formula; system; method; remark; 2D density of N(film)···Re(electrode) close contacts [per nm²]; shortest N(film)–Re(electrode) distance [Å]; average N(film)–Re(electrode) bond length [Å]; 2D density of Ga(film)···Re(electrode) close contacts [per nm²]; shortest Ga(film)–Re(electrode) distance [Å]; average Ga(film)–Re(electrode) bond length [Å]
a shorted capacitor of wurtzite GaN (0001) between Re(0001) electrodes; 8 cation planes thick, hcp Re strained to fit the film, abrupt single-domain model, at the interface that the polarization points away from; r2SCAN+rVV10; not checked against measurements; 22.8; 2.15; 2.40; 22.8; 2.81; 3.04